Simulation summary

InGaZnO4 (amorphous, quench rate = 3 K/ps), Ga atom (bonded to 4 O; 2.60 Å from the defect) at interstitial H (charge +1; as a hydroxyl; nearest metals Zn at 2.6 Å, Ga at 2.6 Å, Zn at 2.7 Å, In at 2.8 Å and In at 3.2 Å)
functional: LAK on r2SCAN geometries
remark: such values missed their lab check; a learned potential made the glass; includes a lasting rearrangement of the glass
quadrupole coupling C_Q of ⁷¹Ga: 13.5 MHz